We ran r²SCAN+rVV10//rev-vdW-DF2 on the reaction CCCC* → 2 C2* on Mo(321) (remark: the same calculation in rev-vdW-DF2 missed its lab check) and found that its activation barrier from the adsorbed reactant is 0.21 eV.
We ran r²SCAN+rVV10//rev-vdW-DF2 on the fragmentation of the adsorbed Ru(TMM)(CO) complex into surface-bound Ru(CO) and TMM species on the ruthenium (10-15) surface (tmm: trimethylenemethane) (remark: the same calculation in rev-vdW-DF2 missed its lab check) and found that its activation barrier from the adsorbed reactant is 0.82 eV.
We ran optB88-vdW//rev-vdW-DF2 on WOCl* dissociation to WO* + Cl* at the (110) surface of tungsten (remark: the same calculation in rev-vdW-DF2 missed its lab check) and found that its activation barrier from the adsorbed reactant is 0.74 eV.
When SiCl3* dissociation to SiCl2* and Cl* on Mo/Si-terminated t-MoSi2(110) is calculated with RPBE//rev-vdW-DF2 (remark: the top lies below the separated reactants or products), the activation barrier from the adsorbed reactant is -0.10 eV.
When the elementary step cyclo[CCH(O)CHCHCHCH]* → cyclo[CCCH(O)CHCHCH]* + H* on the Rh(211) surface is calculated with optB88-vdW//rev-vdW-DF2 (remark: the same calculation in rev-vdW-DF2 missed its lab check), the activation barrier from the adsorbed reactant is 0.70 eV.
We ran optB88-vdW//rev-vdW-DF2 on loss of one H atom from adsorbed CH2CHC to the surface, forming CHCHC* and H*, on Si-terminated TaSi2(10-12) (remark: the same calculation in rev-vdW-DF2 missed its lab check; the surface itself rearranges) and found that its activation barrier from the adsorbed reactant is 0.66 eV.
When the reaction SiH4* → SiH3* + H* on Ir(111) precovered with 7.8 Si per nm² (1.03 nm² cell) is calculated with optB88-vdW//rev-vdW-DF2 (remark: the same calculation in rev-vdW-DF2 missed its lab check on clean surfaces' barriers), the activation barrier from the adsorbed reactant is 0.46 eV, the reverse activation barrier from the separately adsorbed products is 1.39 eV and the energy of the transition state relative to the gas-phase reactant is 0.19 eV.
We ran RPBE//rev-vdW-DF2 on CHCHCH* dissociation to C2H2* + CH* on CoSi2(111)-Si and found that its activation barrier from the adsorbed reactant is 1.35 eV.
When the surface step cyclo[CH(SiCl3)CHCHCHCH]* → (Cp)* + SiCl3* on the Ru/Si-terminated CsCl-type RuSi(110) surface is calculated with rev-vdW-DF2 (remark: this method missed its lab check), the activation barrier from the adsorbed reactant is 1.72 eV and the energy of the transition state relative to the gas-phase reactant is 0.28 eV.
We ran RPBE//rev-vdW-DF2 on the reaction IrCp(CO)* → Ir(Cp)* + CO* on Al/Ir-terminated IrAl(110) and found that its activation barrier from the adsorbed reactant is 0.08 eV.
When C2H5* dissociation to CH3CH* + H* at the (0001) surface of cobalt is calculated with r²SCAN+rVV10//rev-vdW-DF2 (remark: the same calculation in rev-vdW-DF2 missed its lab check), the activation barrier from the adsorbed reactant is 0.72 eV.
When HF_ads → F_ads + H_ads on the (111) surface of copper is calculated with rev-vdW-DF2 (remark: this method missed its lab check), the activation barrier from the adsorbed reactant is 0.85 eV and the energy of the transition state relative to the gas-phase reactant is 0.70 eV.
We ran r²SCAN+rVV10//rev-vdW-DF2 on the reaction Ru(tmm)* → Ru(CH2C(CH)CH2)* + H* on Al-terminated RuAl(100) precovered with 1.9 tmm per nm² (1.07 nm² cell, tmm: trimethylenemethane) (remark: the same calculation in rev-vdW-DF2 missed its lab check on clean surfaces' barriers; the barrier may be too low, as DFT didn't follow the whole path) and found that its activation barrier from the adsorbed reactant is 1.82 eV and its energy of the transition state less that on the clean surface, both relative to the gas is -0.07 eV.
When the reaction Sc(cyclo[CCHCHCHCH])(Me-amd)(Cp)* → Sc(Me-amd)(Cp)* + cyclo[CCHCHCHCH]* on Al/Sc-terminated Al3Sc(111) (Me-amd: N,N'-dimethylacetamidinate) is calculated with rev-vdW-DF2 (remark: this method missed its lab check), the activation barrier from the adsorbed reactant is 0.51 eV.
We ran optB88-vdW//rev-vdW-DF2 on the elementary step Mo(HCl)(NH)Cl2* → Mo(NH)Cl2* + HCl* on the Mo/N termination of β-Mo2N(001) (remark: the same calculation in rev-vdW-DF2 missed its lab check) and found that its activation barrier from the adsorbed reactant is 0.22 eV.
When Ti(NH3)Br4(a) → Ti(NH3)Br3(a) + Br(a) on TiN(100)-N/Ti is calculated with r²SCAN+rVV10//rev-vdW-DF2 (remark: the same calculation in rev-vdW-DF2 missed its lab check), the activation barrier from the adsorbed reactant is 0.73 eV.
When the reaction Cu(hfac)(vtms)* → Cu(CF3C(O)CC(CF3)O)(vtms)* + H* on Al-terminated θ-CuAl2(001) precovered with 15.9 Al per nm² (1.83 nm² cell, hfac: hexafluoroacetylacetonate, vtms: vinyltrimethylsilane, SiC5H12) is calculated with rev-vdW-DF2 (remark: this method missed its lab check on clean surfaces' barriers; the surface itself rearranges; a bond is so stretched that an adsorbate may be little more than its pieces; an adsorbed state may be short-lived; it may split as it lands; the barrier may be far too high, as the path may not begin at the reactant's lowest pose), the activation barrier from the adsorbed reactant is 2.58 eV.